LAK on r2SCAN geometries run on amorphous InGaZnO4 of low density (5.24 g/cm³), In atom (neighbours O at 2.09, 2.10, 2.15, 2.18 and 2.22 Å; nearest metal Zn at 3.21 Å; 3.49 Å from the defect) at an O vacancy holding one H (charge 0; as H on metal; the missing O was bonded to 2 In and 1 Zn; nearest metals In at 1.8 Å, In at 1.9 Å, Zn at 2.2 Å, Zn at 2.5 Å and In at 3.5 Å) (remark: a learned potential made the glass; this form is never the stable one in HSE06) finished: s-like net spin within the atom's PAW radius = 0.002 electrons, α minus β p-electron population in the atom's PAW sphere = 0.000 electrons, on-site d spin population (PAW sphere) = 0.000 electrons